Q: What does PBEsol give for Mg3Pb2S4Se2Zn [No. 1] (on the lattice of Mg3ZnCd2S4Se2)?
A: The calculated band-gap energy is 1.87 eV.